Simulation summary

When LaCuZnP2 (lanthanum copper zinc phosphide) (P2/m, #10) is calculated with r2SCAN, the E_form is -0.9 eV atom⁻¹.
When Fe2Al2As2O9 (Pbam, #55) is calculated with r²SCAN+U, the E_form is -2.1 eV atom⁻¹.
We ran HSEsol on defect chalcopyrite HgAl2Te4 and found that its E_form is -0.5 eV atom⁻¹.
We ran r²SCAN+rVV10 on LiBiTe2 (Fdd2) and found that its E_form is -0.6 eV atom⁻¹.
When YMg9 (P-6m2) is calculated with r2SCAN, the E_form is 0.0 eV atom⁻¹.
We ran PBEsol on Fe3Al4Si (iron aluminum silicide) (P4/mmm, #123) and found that its E_form is -0.4 eV atom⁻¹.
When Cs2NiSe16 (P4212) is calculated with r²SCAN+rVV10, the E_form is -0.3 eV atom⁻¹.
When ScGa3S6 (scandium gallium sulfide) (P3_1, #144) is calculated with r2SCAN, the E_form is -1.1 eV atom⁻¹.
We ran HSE06+D3 on AgSi2As3 (Cmc2_1, #36) and found that its E_form is 0.0 eV atom⁻¹.
We ran r2SCAN on Ca3Ta2Nb4O12 (Pmc21) and found that its E_form is -2.8 eV atom⁻¹.
We ran r2SCAN on Na4B5C5 (Ima2, #46) and found that its E_form is -0.1 eV atom⁻¹.
When Ge4Mo3N9 (R3m, #160) is calculated with r2SCAN, the E_form is -0.3 eV atom⁻¹.
When InSe3 (indium selenide) (P1, #1) is calculated with r²SCAN+rVV10, the E_form is -0.4 eV atom⁻¹.
When CaBC5 (Amm2) is calculated with PBEsol, the E_form is -0.2 eV atom⁻¹.
We ran r²SCAN+rVV10 on TlBi3 (R-3m) and found that its E_form is 0.1 eV atom⁻¹.
We ran r²SCAN+rVV10 on In4Sn(PF6)4Cl2 (C2, #5) and found that its E_form is -2.5 eV atom⁻¹.
When HfZr2O6 (hafnium zirconium oxide) (Imma, #74) is calculated with r2SCAN, the E_form is -3.7 eV atom⁻¹.
We ran r²SCAN+U on Nb3V3O8 (niobium vanadium oxide) (P2_1, #4) and found that its E_form is -2.5 eV atom⁻¹.
When SrGaSn (P3m1) is calculated with LDA, the E_form is -0.6 eV atom⁻¹.
When BPH4 (Amm2, #38) is calculated with r²SCAN+rVV10, the E_form is -0.2 eV atom⁻¹.
When MnNi4Al2Si (manganese nickel aluminum silicide) (R-3m, #166) is calculated with r2SCAN, the E_form is -0.5 eV atom⁻¹.
We ran r²SCAN+rVV10 on Ta5GaSn2 intermetallic (I4/mcm, #140) and found that its E_form is -0.2 eV atom⁻¹.
When Mg2Hf3O8 (magnesium hafnium oxide) (P4_332, #212) is calculated with r²SCAN0, the E_form is -3.5 eV atom⁻¹.
We ran r²SCANh on Ba3ScBi3 intermetallic (C2/m, #12) and found that its E_form is -1.1 eV atom⁻¹.
We ran r2SCAN on Hf2ReRh (Fm-3m) and found that its E_form is -0.7 eV atom⁻¹.
In the lab, InS (Pnnm) shows a formation enthalpy of -138.1 kJ/mol (298.15 K). When InS (C2/m) is calculated with r2SCAN, the E_form is -0.7 eV atom⁻¹.
We ran r2SCAN on Ba4CaTiNb2O12 (R3m) and found that its E_form is -3.3 eV atom⁻¹.
When Zr4Zn3 intermetallic (P6/mmm, #191) is calculated with r2SCAN, the E_form is -0.3 eV atom⁻¹.
When YSc5N6 (yttrium scandium nitride) (C2/m, #12) is calculated with r2SCAN, the E_form is -2.1 eV atom⁻¹.
We ran r2SCAN on palladium diarsenide (PdAs2) (Pa-3, #205) and found that its E_form is -0.3 eV atom⁻¹.
We ran r2SCAN on Sc5Tl2O2 (P4/mmm) and found that its E_form is -1.7 eV atom⁻¹.
We ran r2SCAN on Cs3Al3Ti4SiO16 (P-42m, #111) and found that its E_form is -3.1 eV atom⁻¹.